DFT results

Crystal  Space group  Case  Method  Remark  Result
Sn solute at the Σ11 (113)/[11̄0] symmetrical tilt grain boundary of bcc Mo  -  0.99 nm² per solute atom  RPBE  only its sign in r2SCAN was checked against measurements  effect of solute on work of separation, per solute atom, Rice-Wang (positive = cohesion-enhancing, negative = embrittling), ground-state solute site on either fracture surface -1.44 eV
pristine Ru(0001) slab  -  band of the umbrella of CH3 bonded to N (mixed with the antisymmetric deformation of CH3 bonded to N; 7 modes per cell) at the reacting site after the step Ti(NMe2)4 → Ti(NMe2)3* + NMe2*, supercell cross-section 1.0 nm²  DFT-PBEsol  not checked against measurements; the product may have lower forms  absolute IR intensity A per cell (E-field perpendicular to the surface) 2.1 km/mol
bare GaAs(111)B surface in its (2×2) phase  -  reaction PH2C(CH3)3(g) → PHC(CH3)3* + H* (dissociative adsorption) at two atoms of one trimer (bare As and bare As), periodic surface cell, 1.66 nm²  RPBE//r2SCAN+rVV10  not checked against measurements  binding energy before reaction (negative if bound) 0.28 eV; reaction energy from separated reactants to product 0.99 eV
aqueous-phase HF attack that cleaves the Ti–O bond of the Ti-silicate model cluster TiF₃-OSi(OH)₃  -  3 extra explicit H2O, [etchant] = 1 M, incoming ligand coordinates to the metal first  PBE0-D3(BJ)/SMD//B3LYP-D4  this method missed its lab check; the metal has fewer neighbors than in many solids, so may react far more easily than its film; the metal may hold too few waters; ωB97M-V's barriers on metals are below measured ones; forms with a further bridge, which can be much lower, were left out  effective activation Gibbs energy at 25 °C (maximum rise above the lowest preceding minimum, reactants included) 32.9 kJ/mol; decadic logarithm of the Eyring–Polanyi rate per bond in s⁻¹ at 25 °C with etchant at 1 mol dm⁻³ 7.0
hydrogenated amorphous silicon, with 10% H (modelled as H12Si108)  -  reaction Si-Si + HBr → Si-Br + H-Si of one molecule with one Si-Si bond, at one 2.33 Å bond picked for a low transition state, with the attacked Si bonded to 4 Si, and the leaving Si to 4 Si at angles of 89°, 111° and 134° to the bond  PBE0-D3(BJ) on r2SCAN+rVV10 geometries  barely checked against measurements; a learned potential made the glass; other bonds change too; some cells of the glass have a lower form; probably about 0.2 eV too low, to judge by coupled cluster on molecules; the attacked bond doesn't fully break  TS energy (relative to the isolated molecule and bare glass) -0.13 eV
monoclinic HfO₂(001) after amination, with bridge-bonded NH₂ at 3.8 nm⁻² and bridge-bonded OH at 3.8 nm⁻²  -  surface Hf atom (bonded to 5 O and N, and to Cl of the adsorbate; 1.2 Å below the adsorbate-free surface's top heavy atom) beside intact adsorbed BCl3, coverage = 0.95/nm2  HSE06 ΔSCF on r2SCAN+rVV10 geometries  its lab check passed, but had no case like this; the surface is metastable, as it has a lower form; its calibration, in a metal, may not carry over; less sure for a transition metal in a compound  Hf 4f7/2 BE (vs. E_vac of the adsorbate-free surface, one-point calibration to experiment) 21.06 eV
pristine (101̄0) facet of β-phase Si₃N₄  -  C atom (in CH3; bonded to 3 H, and to Si of the surface; one of 2 alike) of reacted AlMe3 (split into CH3Al (on N) and 2 × CH3 (on Si)), coverage = 0.76/nm2  HSE06 ΔSCF on r2SCAN+rVV10 geometries  not checked against measurements; other products may be lower  ΔBE(C 1s) vs. C bonded to 3 H and Al in AlMe3(g) 0.68 eV
CoSi₂  Fm3̄m, #225  In randomly substituted for Si, c = 12.1/100 per lattice site, or 18% relative to Si sites only  LDA on PBEsol geometries  -  g(E_F), electronic density of states per atom at the Fermi level 0.41 states/(eV atom)
amorphous indium zinc oxide with an atomic In:Zn ratio of 1:2  -  Zn atom (bonded to 4 O; 2.62 Å from the defect) at interstitial H (charge -1; as a hydroxyl; nearest metals Zn at 2.5 Å, Zn at 2.6 Å, Zn at 2.6 Å, In at 2.7 Å and In at 2.7 Å)  HSE06 on r2SCAN geometries  such values missed their lab check; a learned potential made the glass; it may ionize in a larger cell; metals trap two of the electrons, and in HSE06 such forms are almost never as stable as charge +1; includes a lasting rearrangement of the glass  ⁶⁷Zn NMR quadrupolar coupling parameter C_Q 19.1 MHz
a-InGaZnO (In:Ga:Zn = 2:3:1)  -  O atom (bonded to 1 In and 2 Ga; 2.56 Å from the defect) at an O vacancy holding one H (charge +1; as H on metal; the missing O was bonded to 2 In and 1 Ga; nearest metals Ga at 1.9 Å, In at 1.9 Å, In at 2.5 Å, Ga at 2.9 Å and Zn at 3.0 Å)  DFT-r2SCAN  such values missed their lab check; a learned potential made the glass  ¹⁷O C_Q 6.15 MHz; η_Q 0.35
hexagonal GaN  -  Irᵢ center, charge 0, spin 1/2, about Cs symmetry, nucleus: Ga with 4 N at 1.88 to 1.96 Å, 3.63 Å from the atom with the most spin, mean of 2 alike  DD-PBE0 on HSE06 geometries  -  nuclear quadrupole coupling constant (NQCC) of gallium-69 -10.2 MHz; ∫(ρ↑ − ρ↓) dV over the atom's Voronoi cell 0.007 electrons
C_i near the a-Al₂O₃/a-InGaZn₄O₇ interface  -  0.1 Å into the amorphous Al2O3 from interface 2, bonded to 2 O + 1 Zn at charge +3, bonded to 1 Ga + 1 O + 1 Zn at charge 0, Fermi level at the VBM of amorphous InGaZn4O7, against graphite  HISS  one site in one model; includes a wider rearrangement of the stack; the defect moves or rebonds away from this site; not checked against measurements  E_f (q = +3) -5.37 eV; E_f (q = +2) -4.43 eV